RbLuF4 [Pmma] / r2SCAN / optical dielectric constant: 2.09 / lowest optical phonon frequency at Γ: -32 cm^-1 / highest Γ-point phonon frequency including LO–TO splitting: 531 cm^-1
(211)-oriented ErZr3Ru4 surface [Im-3m, cubic] / r2SCAN / vacuum work function: 3.67 eV
AlTaO4 [P2/c, monoclinic] / HSE06 / computed minimum direct band gap: 5.56 eV
(201)-oriented Pt2SnO6 surface [C2/m, monoclinic] / r2SCAN / surface energy per unit area: 0.88 J m-2
YScTe2Se2 [P2_1/c, monoclinic], temperature: 300 / r2SCAN / κ_L along the highest-κ direction at room temperature (r2SCAN, BTE): 1.33 W/mK / isotropic average of the lattice thermal conductivity tensor at room temperature without isotopic disorder (phonon Boltzmann equation, r2SCAN meta-GGA): 1.04 W/mK / four-phonon scattering fraction for heat-carrying modes at room temperature from the Boltzmann transport equation with r2SCAN: 6.8 % / κ-weighted median phonon MFP (r2SCAN, BTE, 300 K): 15.6 nm / a-axis lattice thermal conductivity at room temperature (r2SCAN, phonon BTE): 1.28 W/mK / phonon thermal conductivity along b at room temperature from r²SCAN Boltzmann transport calculations: 0.71 W/mK
vacancy-ordered double perovskite Cs2PtI6 / r2SCAN+rVV10 / modulus of elasticity in shear: 8 GPa / Young's modulus (Y): 20 GPa
La2Si2ON4 [P21], (20-1) surface / PBEsol / ionization potential: 3.94 eV
(101)-oriented β-Ta surface [P4_2/mnm, tetragonal] / r2SCAN / surface energy per unit area: 2.72 J m-2; vs measured: Ta (bcc, Im-3m): mean surface energy 2.9 J/m² (best value, extrapolated to 0 K)